Calculated properties

r2SCAN meta-GGA predicts that a (010) film of InAuZrTe3 (about 8 Å thick (on the ordered crystal's own axes), with Hg for the outermost In) has a calculated band gap of 0.00 eV.
HSE06 hybrid DFT predicts that B4BiK2O12P (#2) has a calculated band gap of 3.59 eV.
mBEEF predicts that the (10-10) facet of NiAs-type niobium(II) sulfide (#194) (11.3 Å film) has a calculated band gap of 0.00 eV.
HISS predicts that BiSbSeTe2 (#8) has a calculated band gap of 0.61 eV.
r2SCAN meta-GGA gives Cl6HgMnRb2 (#225) (remark: not the ground state) a calculated band gap of 0.46 eV.
HSEsol gives a (110)-cut slab of Ru2Ti3W (about 9 Å thick, with Ir for the outermost Ru) a calculated band gap of 0.00 eV.
HSE06+D3 gives a nanosheet of HfSe4Te (#12) (1 layer) a calculated band gap of 1.50 eV.
HSE06 hybrid DFT predicts that the (010) facet of BeCd2MgTe4 (#8) (8.8 Å film) has a calculated band gap of 2.71 eV.